Computed values

formula, case, method, remark, favored defect charge state with the Fermi level at EV of β-Ga2O3 [e], most stable charge state q with Fermi level at the conduction-band minimum of β-Ga2O3 [e]
interstitial H near the interface of amorphous SiO2 on β-Ga2O3(-201), "5.9 Å into the amorphous SiO2 from interface 2, bonded to 1 O at charge +1, bonded to 1 Si at charge -1", HISS, one site in one model; shallow levels aren't counted; includes a wider rearrangement of the stack; its depth differs with its charge, 1, -1
O vacancy with added N near the interface of amorphous Al2O3 on β-Ga2O3(-201), 1.1 Å from interface 1 on the amorphous Al2O3 side, r²SCAN, one site in one model; shallow levels aren't counted; a more oxidized form may be more stable, 3, -1